Simulation summary

the gas-phase reaction GeH3(NCO) → GeH3 + NCO | a collision-limit estimate on ωB97M(2)//PBE0-D3(BJ) (remark: not checked against measurements) | log10(k∞,max/s⁻¹) at 200 °C: -28.0 | log10(k∞,max/s⁻¹) at 300 °C: -20.1 | log10(k∞,max/s⁻¹) at 400 °C: -14.5
gas-phase reaction CH2F2 → CH2F + F | a collision-limit estimate on PBE0-D3(BJ) (remark: not checked against measurements) | log10(k∞,max/s⁻¹) at 200 °C: -36.0 | log10(k∞,max/s⁻¹) at 300 °C: -26.6 | log10(k∞,max/s⁻¹) at 400 °C: -20.0
gas-phase reaction HfF4(OMe2) → HfF4 + Me2O | a collision-limit estimate on PBE0-D3(BJ) (remark: not checked against measurements) | log10(k∞,max/s⁻¹) at 200 °C: 8.8 | log10(k∞,max/s⁻¹) at 300 °C: 10.3 | log10(k∞,max/s⁻¹) at 400 °C: 11.3
the gas-phase reaction AlHCl2 → AlCl2 + H | a collision-limit estimate on r2SCAN-D4//PBE0-D3(BJ) (remark: not checked against measurements) | log10(k∞,max/s⁻¹) at 200 °C: -20.2 | log10(k∞,max/s⁻¹) at 300 °C: -13.8 | log10(k∞,max/s⁻¹) at 400 °C: -9.3
gas-phase reaction Ni(CO)2 → Ni(CO) + CO | a collision-limit estimate on ωB97M(2)//PBE0-D3(BJ) (remark: not checked against measurements) | log10(k∞,max/s⁻¹) at 200 °C: -5.7 | log10(k∞,max/s⁻¹) at 300 °C: -1.8 | log10(k∞,max/s⁻¹) at 400 °C: 0.9
gas-phase reaction Ga(SH)3 → Ga(SH)2 + SH | a collision-limit estimate on CCSD(T)//PBE0-D3(BJ) (remark: not checked against measurements) | log10(k∞,max/s⁻¹) at 200 °C: -19.4 | log10(k∞,max/s⁻¹) at 300 °C: -12.9 | log10(k∞,max/s⁻¹) at 400 °C: -8.3
the gas-phase reaction SiH3(Me-amd) → SiH2(Me-amd) + H, Me-amd: N,N'-dimethylacetamidinato | a collision-limit estimate on PBE0-D3(BJ) (remark: not checked against measurements) | log10(k∞,max/s⁻¹) at 200 °C: -22.3 | log10(k∞,max/s⁻¹) at 300 °C: -15.4 | log10(k∞,max/s⁻¹) at 400 °C: -10.5
the gas-phase reaction MoF4(OH) → MoF4 + OH | a collision-limit estimate on CCSD(T)//PBE0-D3(BJ) (remark: not checked against measurements) | log10(k∞,max/s⁻¹) at 200 °C: -18.3 | log10(k∞,max/s⁻¹) at 300 °C: -12.0 | log10(k∞,max/s⁻¹) at 400 °C: -7.6
gas-phase reaction InMe2(SiH3) → InMe(SiH3) + Me | a collision-limit estimate on ωB97M(2)//PBE0-D3(BJ) (remark: not checked against measurements) | log10(k∞,max/s⁻¹) at 200 °C: -12.1 | log10(k∞,max/s⁻¹) at 300 °C: -6.9 | log10(k∞,max/s⁻¹) at 400 °C: -3.3
gas-phase reaction [LiMe]2 → 2 LiMe | a collision-limit estimate on PBE0-D3(BJ) (remark: not checked against measurements) | log10(k∞,max/s⁻¹) at 200 °C: -4.6 | log10(k∞,max/s⁻¹) at 300 °C: -0.9 | log10(k∞,max/s⁻¹) at 400 °C: 1.7
gas-phase reaction Si(SiH3)(NMe2)3 → Si(NMe2)3 + SiH3 | a collision-limit estimate on ωB97M-V//PBE0-D3(BJ) (remark: not checked against measurements) | log10(k∞,max/s⁻¹) at 200 °C: -17.7 | log10(k∞,max/s⁻¹) at 300 °C: -11.4 | log10(k∞,max/s⁻¹) at 400 °C: -7.0
gas-phase reaction SbMe2(NCO) → SbMe2 + NCO | a collision-limit estimate on PBE0-D3(BJ) (remark: not checked against measurements) | log10(k∞,max/s⁻¹) at 200 °C: -19.3 | log10(k∞,max/s⁻¹) at 300 °C: -12.7 | log10(k∞,max/s⁻¹) at 400 °C: -8.1
the gas-phase reaction BH2(NEtMe) → BH(NEtMe) + H | a collision-limit estimate on ωB97M(2)//PBE0-D3(BJ) (remark: not checked against measurements) | log10(k∞,max/s⁻¹) at 200 °C: -32.3 | log10(k∞,max/s⁻¹) at 300 °C: -23.7 | log10(k∞,max/s⁻¹) at 400 °C: -17.7
gas-phase reaction WCl(NH2)5 → WCl(NH2)4 + NH2 | a collision-limit estimate on CCSD(T)//PBE0-D3(BJ) (remark: not checked against measurements) | log10(k∞,max/s⁻¹) at 200 °C: -2.7 | log10(k∞,max/s⁻¹) at 300 °C: 1.2 | log10(k∞,max/s⁻¹) at 400 °C: 3.9
gas-phase reaction [ZnH2]2 → 2 ZnH2 | a collision-limit estimate on CCSD(T)//PBE0-D3(BJ) (remark: not checked against measurements) | log10(k∞,max/s⁻¹) at 200 °C: 9.1 | log10(k∞,max/s⁻¹) at 300 °C: 10.1 | log10(k∞,max/s⁻¹) at 400 °C: 10.9
gas-phase reaction [MgF2]2 → 2 MgF2 | a collision-limit estimate on ωB97M-V//PBE0-D3(BJ) (remark: not checked against measurements) | log10(k∞,max/s⁻¹) at 200 °C: -10.3 | log10(k∞,max/s⁻¹) at 300 °C: -5.5 | log10(k∞,max/s⁻¹) at 400 °C: -2.2
gas-phase reaction SiCl3I → SiCl2I + Cl | a collision-limit estimate on ωB97M(2)//PBE0-D3(BJ) (remark: not checked against measurements) | log10(k∞,max/s⁻¹) at 200 °C: -31.4 | log10(k∞,max/s⁻¹) at 300 °C: -22.8 | log10(k∞,max/s⁻¹) at 400 °C: -16.8
gas-phase reaction SbH2(OtBu) → SbH2 + OtBu | a collision-limit estimate on PBE0-D3(BJ) (remark: not checked against measurements) | log10(k∞,max/s⁻¹) at 200 °C: -9.6 | log10(k∞,max/s⁻¹) at 300 °C: -4.7 | log10(k∞,max/s⁻¹) at 400 °C: -1.3
gas-phase reaction [In(OMe)]2 → 2 In(OMe) | a collision-limit estimate on r2SCAN-D4//PBE0-D3(BJ) (remark: not checked against measurements) | log10(k∞,max/s⁻¹) at 200 °C: 0.8 | log10(k∞,max/s⁻¹) at 300 °C: 3.7 | log10(k∞,max/s⁻¹) at 400 °C: 5.8
gas-phase reaction TaCl4(OSiMe3) → TaCl4 + OSiMe3 | a collision-limit estimate on PBE0-D3(BJ) (remark: not checked against measurements) | log10(k∞,max/s⁻¹) at 200 °C: -30.6 | log10(k∞,max/s⁻¹) at 300 °C: -21.8 | log10(k∞,max/s⁻¹) at 400 °C: -15.6
the gas-phase reaction RuO2 → RuO + O | a collision-limit estimate on r2SCAN-D4//PBE0-D3(BJ) (remark: not checked against measurements; spin-orbit coupling is treated only roughly) | log10(k∞,max/s⁻¹) at 200 °C: -40.1 | log10(k∞,max/s⁻¹) at 300 °C: -30.1 | log10(k∞,max/s⁻¹) at 400 °C: -23.1
gas-phase reaction Mg(OtBu)2 → Mg(OtBu) + OtBu | a collision-limit estimate on ωB97M(2)//PBE0-D3(BJ) (remark: not checked against measurements) | log10(k∞,max/s⁻¹) at 200 °C: -24.1 | log10(k∞,max/s⁻¹) at 300 °C: -16.5 | log10(k∞,max/s⁻¹) at 400 °C: -11.3
gas-phase reaction [RhCl(PF3)2]2 → 2 RhCl(PF3)2 | a collision-limit estimate on ωB97M(2)//PBE0-D3(BJ) (remark: not checked against measurements) | log10(k∞,max/s⁻¹) at 200 °C: -6.4 | log10(k∞,max/s⁻¹) at 300 °C: -1.6 | log10(k∞,max/s⁻¹) at 400 °C: 1.8
the gas-phase reaction GeMeCl3 → GeMeCl2 + Cl | a collision-limit estimate on CCSD(T)//PBE0-D3(BJ) (remark: not checked against measurements) | log10(k∞,max/s⁻¹) at 200 °C: -25.7 | log10(k∞,max/s⁻¹) at 300 °C: -18.1 | log10(k∞,max/s⁻¹) at 400 °C: -12.9
the gas-phase reaction InMe(NH2)2 → InMe(NH2) + NH2 | a collision-limit estimate on ωB97M(2)//PBE0-D3(BJ) (remark: not checked against measurements) | log10(k∞,max/s⁻¹) at 200 °C: -16.1 | log10(k∞,max/s⁻¹) at 300 °C: -10.1 | log10(k∞,max/s⁻¹) at 400 °C: -5.8
the gas-phase reaction ReO3Br → ReO3 + Br | a collision-limit estimate on CCSD(T)//PBE0-D3(BJ) (remark: not checked against measurements) | log10(k∞,max/s⁻¹) at 200 °C: -20.9 | log10(k∞,max/s⁻¹) at 300 °C: -14.3 | log10(k∞,max/s⁻¹) at 400 °C: -9.7
gas-phase reaction SiMe2(OMe)2 → SiMe(OMe)2 + Me | a collision-limit estimate on ωB97M-V//PBE0-D3(BJ) (remark: not checked against measurements) | log10(k∞,max/s⁻¹) at 200 °C: -26.4 | log10(k∞,max/s⁻¹) at 300 °C: -18.5 | log10(k∞,max/s⁻¹) at 400 °C: -13.0
the gas-phase reaction GeMe2(OH)2 → GeMe2(OH) + OH | a collision-limit estimate on ωB97M-V//PBE0-D3(BJ) (remark: not checked against measurements) | log10(k∞,max/s⁻¹) at 200 °C: -30.8 | log10(k∞,max/s⁻¹) at 300 °C: -22.2 | log10(k∞,max/s⁻¹) at 400 °C: -16.2
the gas-phase reaction MoCl4(OiPr) → MoCl3(OiPr) + Cl | a collision-limit estimate on ωB97M(2)//PBE0-D3(BJ) (remark: not checked against measurements) | log10(k∞,max/s⁻¹) at 200 °C: -9.8 | log10(k∞,max/s⁻¹) at 300 °C: -5.1 | log10(k∞,max/s⁻¹) at 400 °C: -1.9
gas-phase reaction HfCl3(SH) → HfCl3 + SH | a collision-limit estimate on ωB97M(2)//PBE0-D3(BJ) (remark: not checked against measurements) | log10(k∞,max/s⁻¹) at 200 °C: -25.9 | log10(k∞,max/s⁻¹) at 300 °C: -18.5 | log10(k∞,max/s⁻¹) at 400 °C: -13.2
the gas-phase reaction SbCl3(SMe2) → SbCl3 + Me2S | a collision-limit estimate on ωB97M(2)//PBE0-D3(BJ) (remark: not checked against measurements; at the collision or kT/h limit) | log10(k∞,max/s⁻¹) at 200 °C: 13.0
the gas-phase reaction Pd(acnac)2 → Pd(acnac) + acnac, acnac: 4-methylamino-3-penten-2-onato | a collision-limit estimate on PBE0-D3(BJ) (remark: not checked against measurements) | log10(k∞,max/s⁻¹) at 200 °C: -16.4 | log10(k∞,max/s⁻¹) at 300 °C: -9.7 | log10(k∞,max/s⁻¹) at 400 °C: -4.9